Simulation summary

pristine Ru(0001), HfCl4 adsorbed on a full inhibitor layer of acetone (bound by acetone → C3H5O* + ½ H2; 4.4 per nm²), less one molecule per cell,, lateral cell area 1.57 nm², under 10 Pa of gas
functional: transition-state theory on r²SCAN+rVV10
remark: not checked against measurements; with estimated vibrations
log10 of the equilibrium fractional coverage of the molecular (non-dissociated) precursor state at 250 °C, ignoring its reactions: -0.8